Calculated properties

At the transition-state theory on optB88-vdW//r2SCAN+rVV10 level, MoO2Cl2 adsorbed on a full inhibitor layer of (dimethylamino)trimethylsilane (bound by SiMe3(NMe2) → SiC5H14N* + ½ H2; 1.8 per nm²), less one molecule per cell, on pristine Pt(111) (1.67 nm² cell) (remark: not checked against measurements; with estimated vibrations) shows a k_B T² d ln k_des/dT for molecular desorption at 400 °C of 1.10 eV, a log10(k_des/s⁻¹) for molecular desorption at 250 °C of 6.7, a log10(k_des/s⁻¹) for molecular desorption at 400 °C of 9.1 and a log10(k_des/s⁻¹) for molecular desorption at 550 °C of 10.6. According to rev-vdW-DF2//r2SCAN+rVV10, the reaction Hf(NMe2)4 → Hf(NMe2)3* + NMe2* (Hf(NMe2)4 = tetrakis(dimethylamido)hafnium) at a full inhibitor layer of iodoethane (bound by EtI → C2H4* + I* + ½ H2; 2.7 per nm²), less one molecule per cell, on pristine W(110) (1.48 nm² cell) (remark: not checked against measurements; from a constrained structure, not a true saddle; the inhibitors move aside, over an unknown barrier; the reference layer relaxed to a lower form) has an energy of the transition state with respect to the separated reactants of 0.11 eV, an activation barrier relative to the adsorbed state of 0.97 eV and a ΔE‡ shift of the TS level by the inhibitor (inhibited − uninhibited, best site on each) of 3.12 eV.